Calculated properties

rutile TiO2, (001) film strained 25% of the way to the lattice of WO2, space group I-4, the ideal rutile cell's axes a ≤ b / DFT-LDA (remark: the same calculation in PBEsol on the r2SCAN+rVV10 structure missed its lab check; its symmetry isn't settled) / optical permittivity along a 7.15 / optical permittivity along b 7.15 / optical permittivity along c 8.89
non-crystalline SiO2 with 4.1 surface OH groups per square nanometer, reaction [C5H9O2]* + MoCl5 → Cl* + [C5H9O2]MoCl4 at a full inhibitor layer of pivalic acid (bound by tBuCOOH + OH* → C5H9O2* + H2O; 2.8 per nm²), less one molecule per cell,, in-plane cell area 1.45 nm², pressure of the gas 10 Pa / transition-state theory on rev-vdW-DF2//r2SCAN+rVV10 (remark: not checked against measurements; a higher saddle may lie on the way; an unconfirmed saddle; one patch of a glass that a learned potential made; the slab has a lower form; with estimated vibrations) / log10 of the net rate per site in s⁻¹, ignoring competing reactions (250 °C) -14.7 / log10 of the net rate per site in s⁻¹, ignoring competing reactions (400 °C) -11.5 / log10 of the net rate per site in s⁻¹, ignoring competing reactions (550 °C) -9.5
reaction of SiH(CH3)3 with HCl to form SiHCl(CH3)2 and CH4 in the gas phase / transition-state theory with Eckart tunneling on ωB97M-V//ωB97X-D3(BJ) (remark: this method missed its lab check on rates) / log10 of the rate constant in cm³ molecule⁻¹ s⁻¹ (100 °C, high-pressure limit) -33.9 / log10 of the rate constant in cm³ molecule⁻¹ s⁻¹ (200 °C, high-pressure limit) -29.5 / log10 of the rate constant in cm³ molecule⁻¹ s⁻¹ (300 °C, high-pressure limit) -26.6 / log10 of the rate constant in cm³ molecule⁻¹ s⁻¹ (400 °C, high-pressure limit) -24.5
threefold-coordinated Ga with a dangling bond, bonded to two As and one O, near the interface of Al2O3 on the Ga-terminated GaAs(001) surface, 0.8 Å into the GaAs from interface 1, the upper cation-terminated (001) face of GaAs against Al2O3, total charge 0, reaction: Ga• + H2O → Ga-OH + H / HISS (remark: one path at one site in one model; the released atom ends up bonded, not free; an end point may not be fully relaxed; more than one step, with one saddle converged; not checked against measurements) / forward barrier 0.92 eV
the gas-phase dissociative electron attachment e⁻ + HfCl3Br → HfCl3 + Br⁻ / ωB97M-V//ωB97X-D3(BJ) (remark: not checked against measurements) / thermochemical threshold energy at 0 K 1.22 eV
clean molybdenum (110) surface, reaction MoO2Br2 → MoOBr2* + O* at a full inhibitor layer of acetylacetone (enol) (bound by Hacac → C5H7O2* + ½ H2; 3.3 per nm²), in-plane cell area 1.54 nm², pressure of the gas 10 Pa / transition-state theory on optB88-vdW//r2SCAN+rVV10 (remark: not checked against measurements; from a constrained structure, not a true saddle; its electronic state is in doubt; the top may be a constrained point on the way into the layer; with estimated vibrations) / log10 of the reverse rate constant in s⁻¹ (400 °C) 7.1
elementary step SiCl3N(CH3)2* → SiCl2N(CH3)2* + Cl* on the Ru/Si-terminated (110) surface of RuSi in the CsCl structure type / harmonic transition-state theory on r2SCAN+rVV10//rev-vdW-DF2 (remark: the same calculation in rev-vdW-DF2 missed its lab check on barriers) / log10 of the forward rate constant in s⁻¹ (200 °C) 1.7 / log10 of the forward rate constant in s⁻¹ (300 °C) 3.5 / log10 of the forward rate constant in s⁻¹ (400 °C) 4.8 / log10 of the backward rate constant in s⁻¹ (300 °C, per site at unit coverages) -2.2 / log10 of the reaction probability per collision from the gas (300 °C) -6.4
Mg segregated at the Σ5 (210)[001] symmetric tilt grain boundary in fcc Cu, most stable site, solute coverage of 1 atom per 0.86 nm² / r2SCAN meta-GGA / shortest Mg-Cu distance from the solute 2.67 Å / Bader charge of the Mg solute 1.58 e / Voronoi volume of the Mg solute 14.4 Å³
gaseous TaCl3(NMe2), name: trichloro(dimethylamido)tantalum / ωB97M-V//ωB97X-D3(BJ) (remark: not checked against measurements) / vertical ionization energy 6.97 eV / adiabatic ionization energy 6.50 eV / vertical electron affinity 0.64 eV
polar orthorhombic (Pca21) HfO2 with Cr on 6.25% of the cation sites and compensating vacancies on 1.56% of the O sites, stress-free, one quasi-random Hf30Cr2O63 cell, single domain, axis 1 the long one and 3 along the polarization as counted from fluorite / r2SCAN+rVV10 (remark: not checked against measurements) / elastic constant C11 376 GPa / elastic constant C22 402 GPa / elastic constant C33 384 GPa / elastic constant C23 132 GPa / elastic constant C13 113 GPa / elastic constant C12 150 GPa
bixbyite In2O3 (Ia-3), Mg on In's site next to a vacancy of In, charge 0, spin 1, on the In site with 6 O at a mean 2.18 Å and the In site with 6 O at a mean 2.19 Å, about C1 symmetry, nucleus: O with 3 In at 2.06 to 2.15 Å, 3.61 Å from the atom with the most spin / PBEsol on HSE06 geometries / isotropic ¹⁷O hyperfine coupling a -2.93 MHz / axial ¹⁷O hyperfine coupling b (A∥ = a + 2b) -4.90 MHz / quadrupole coupling eQVzz/h of ¹⁷O 5.13 MHz / net spin on the atom (in its Voronoi cell) 0.062 electrons
amorphous In-Ga-Zn oxide (In:Ga:Zn = 2:3:1), O atom (neighbours Zn at 1.96 Å (which has 4 O), Zn at 2.02 Å (4 O), In at 2.15 Å (5 O), In at 2.20 Å (5 O)), defect-free, quenched sample 1 / r2SCAN ΔSCF (remark: not checked against measurements; a learned potential made the glass) / core-level O 1s binding-energy shift (relative to its element's mean in the defect-free film) 0.09 eV
a-InGaZnO4 (cooling rate 3 K/ps), Zn atom (bonded to 4 O; 3.84 Å from the defect) at an O vacancy (charge 0; the missing O was bonded to 3 Ga; nearest metals Ga at 1.7 Å, Ga at 1.9 Å, Ga at 2.4 Å, Ga at 2.8 Å and Zn at 3.3 Å) / r2SCAN meta-GGA (remark: such values missed their lab check; a learned potential made the glass) / quadrupole coupling C_Q of ⁶⁷Zn -14.3 MHz / field-gradient asymmetry η 0.49
AlHMe2 adsorbed on Ru(0001), with a quarter layer of O in hcp hollows (2×2), coverage 0.99 per nm², intact / r2SCAN+rVV10 (remark: partly dissociated, with a bond stretched by over 18%; at best metastable, as a reacted form is lower in r2SCAN+rVV10) / net Bader charge on the adsorbate 0.43 e / work function change on adsorption -0.10 eV
solid-phase ZrBr4, molecular crystal, space group Pa-3, 8 formula units per primitive cell, hypothetical packing copied from the Ti analogue / rev-vdW-DF2 (remark: this method missed its lab check on differences between like compounds; the real compound may be bridged, and far less volatile) / change in zero-point energy on sublimation -1.2 kJ/mol
β-silicon nitride, Sb-on-N substitution, N site with 3 Si ligands, mean bond length 1.74 Å, net spin moment 1 μB when the charge is -3 and 0 μB when it is -4 / HISS (remark: it has rearranged away from the named sites; one charge is never the lowest (negative U); an unsure charge correction; this method missed its lab check) / transition level above valence band (-3/-4) 5.73 eV / transition level below conduction band (-3/-4) 0.90 eV
alpha-gallium nitride, B-on-Ga substitution neighboring a B-on-Ga substitution, charge +1, spin 1/2, about C1 symmetry, nucleus: B with 3 N at 1.52 to 1.53 Å, part of the defect, 2.92 Å from the atom with the most spin / r2SCAN on HSE06 geometries (remark: in a test radical the isotropic part was over 25% off the all-electron value) / isotropic ¹¹B hyperfine coupling a -0.34 MHz / axial ¹¹B hyperfine coupling b (A∥ = a + 2b) 0.58 MHz
amorphous Al2O3 with 7.2 OH per nm², phenol adsorbed, 1.11 nm² cell / rev-vdW-DF2//r2SCAN+rVV10 (remark: not checked against measurements; includes a surface proton's move; one patch of a glass that a learned potential made; the slab has a lower form) / molecular adsorption energy (negative if bound) -1.18 eV
hydroxylated monoclinic HfO2(-111), with 2.3 terminal OH and 2.3 bridging OH per nm², then modified (OH replaced by Cl: 3.1 per nm²), recoil ejection of Cl from the surface, outward normal impulse on the chlorine atom, bound to the surface via 2 hafnium neighbors and recessed 0.28 Å from the highest atom, 1.31 nm² simulation cell at 0 K / HSE06 on r2SCAN geometries (remark: not checked against measurements) / frozen-atom removal energy (to take neutral Cl far away with every atom frozen) 5.57 eV
thermal ALD cycle TaBr5 → purge → SiH3N(CH3)2 → purge for TaSi2 on the Si-terminated (10-12) surface of TaSi2, doses: 10 Pa for 2 s then 100 Pa for 10 s, with 5 s purges / a mean-field microkinetic model on rev-vdW-DF2 (worse than guessing on published processes) (remark: this model missed its lab check; some by-products' volatility is assumed; saturation is unsure, as dense layers rebuild the surface; self-limited growth, with solid C favoured) / net Si growth per cycle (300 °C) 4.1 atoms/nm² / net Ta growth per cycle (300 °C) 2.0 atoms/nm²
single Co atom on freestanding pristine monolayer GaSe, most stable binding configuration / r2SCAN+rVV10 / distance from the sheet's mid-plane 0.00 Å / Bader charge of Co -0.14 e / Hirshfeld moment of Co 0.99 μB / net spin moment 1 μB / shortest Co-Ga distance 2.42 Å
prereactive complex in the gas-phase abstraction reaction of H atoms with WF5 forming WF4 and HF, spin-zero state / PBE0-D3(BJ)//ωB97X-D3(BJ) (remark: not checked against measurements; strong spin-orbit coupling is left out) / enthalpy at 298 K relative to the separated reactants -197.9 kJ/mol
D011 NiAl3 / DFT (PBEsol) (remark: not checked against measurements) / ballistic conductance per area (across the (001) plane) 0.492 ×10¹⁵ S/m² / ballistic conductance per area (across the (100) plane) 0.439 ×10¹⁵ S/m² / ballistic conductance per area (across the (010) plane) 0.563 ×10¹⁵ S/m² / ballistic conductance per area (across the (110) plane) 0.506 ×10¹⁵ S/m² / ballistic conductance per area (across the (101) plane) 0.475 ×10¹⁵ S/m² / ballistic conductance per area (across the (011) plane) 0.508 ×10¹⁵ S/m²
amorphous indium gallium oxide with an atomic In:Ga ratio of 1:2, metal atom (of those within 4 Å) whose 1s level changes most at an O vacancy (charge +2) / HSE06 ΔSCF on r2SCAN geometries (remark: not checked against measurements; a learned potential made the glass; without the cell's charged background, about 0.2 eV higher per unit of positive charge; some sites include a lasting rearrangement of the glass) / core-level Ga 2p binding-energy shift (relative to its element's mean in the defect-free film, mean over 6 sites where that is Ga) 0.43 eV / core-level Ga 2p binding-energy shift (relative to its element's mean in the defect-free film, lowest of 6 sites where that is Ga) -0.42 eV / core-level Ga 2p binding-energy shift (relative to its element's mean in the defect-free film, highest of 6 sites where that is Ga) 1.20 eV
tetragonal P42/nmc phase of HfO2 with 6.25% of its cations replaced by Y, one adjacent cation plane after another along the c axis of the polar phase, and 1.56% of its O atoms removed for charge neutrality, supercell of Hf30Y2O63, σij = 0 for all components / r2SCAN+rVV10 (remark: this method missed its lab check; the cell is held, and may deform if free) / mean static permittivity (at fixed strain) 56.8 / lowest principal static permittivity (at fixed strain) 20.8 / middle principal static permittivity (at fixed strain) 58.9 / highest principal static permittivity (at fixed strain) 90.6
isolated slab with 6 metal-atom layers built from bulk P42/nmc ZrO2 in the (101) orientation, indexed on a 3.6 × 3.6 × 5.2 Å cell, 1×2 cell, bare, doped with 2 Y for Zr and 1 O vacancy per 91 Å² cell, dopants in the second cation layer / LDA on r2SCAN+rVV10 geometries (remark: the same calculation in r2SCAN+rVV10 missed its lab check) / segregation energy from the film's middle (negative if favorable) -0.634 eV per Y
gaseous IrI(CO), name: carbonyliodoiridium / ωB97M-V//ωB97X-D3(BJ) (remark: not checked against measurements; a ground state's spin is unsure) / vertical ionization energy 8.80 eV / adiabatic ionization energy 8.77 eV / adiabatic electron affinity 3.22 eV
complexation of aqueous [Si(OH)4] by C6H6O3 to form [Si(C6H5O3)(OH)3] with loss of H2O, ligand, in any protonation state: maltolate / ωB97M-V/C-PCM//B3LYP-D4 with no outer waters (remark: not checked against measurements, and ωB97M-V/SMD's mean absolute error on binding constants is 8.1 log units) / log10 of the equilibrium constant at 25 °C -1.9
reaction Ni(dmap)2* + H* → Ni(dmap)* + Hdmap* on Ni/Si-terminated NiSi(111), Hdmap: 1-dimethylamino-2-propanol, dmap: 1-dimethylamino-2-propoxide / optB88-vdW//rev-vdW-DF2 (remark: this method puts whole depositions too far uphill) / reaction energy (each species adsorbed separately) -1.67 eV
TiC(100)-supported Cu_4 cluster (bare support), best structure from the search, no reaction with the substrate / r2SCAN+rVV10 (remark: this method missed its lab check) / binding energy per atom against isolated adatoms (positive if bound) 0.74 eV / energy to detach one atom as an isolated adatom 1.16 eV / energy per atom relative to the bulk metal 0.78 eV / binding energy per atom against free atoms (positive if bound) 3.36 eV / energy to split into adsorbed clusters of 2 and 2 atoms 1.43 eV
reaction acac* → CH3C(O)CHC(CH2)O* + H* on Si-terminated MnP-type RhSi(011) (axes b < a < c), acac: acetylacetonate / optB88-vdW//rev-vdW-DF2 (remark: not checked against measurements) / reaction energy (each species adsorbed separately) -0.34 eV
clean Si(100)-p(2×2) surface with asymmetric dimers, surface Si atom (bonded to 3 Si, and to Cl of the adsorbate; 0.4 Å below the adsorbate-free surface's top heavy atom; one of 2 alike) beside intact adsorbed AlCl3, θ = 0.85 nm⁻² / r2SCAN ΔSCF on r2SCAN+rVV10 geometries (remark: its lab check passed, but had no case like this) / core-level Si 2p3/2 binding energy (from the vacuum level of the adsorbate-free surface, calibrated to one measured line) 105.11 eV / core-level Si 2p3/2 binding-energy shift (relative to the substrate's own line) 0.86 eV / initial-state part of the Si 2p3/2 shift (relative to the substrate's own line) 0.86 eV / final-state (screening) part of the Si 2p3/2 shift (relative to the substrate's own line) 0.00 eV